Computed values

We ran r²SCAN on Zr₂₅Pd₃Ge₁₂ (space group P3̄1m) (species: N2 O2) and found that its energy given off on taking up N2 is 7.65 eV per molecule, its mass that the first step takes up as N2 is 0.8 %, its energy given off on taking up O2 is 11.09 eV per molecule and its mass that the first step takes up as O2 is 0.9 %. When Sr₃LaAl₈ (space group Pmma) (species: N2) is calculated with r²SCAN, the energy given off on taking up N2 is 5.84 eV per molecule and the mass that the first step takes up as N2 is 3.9 %.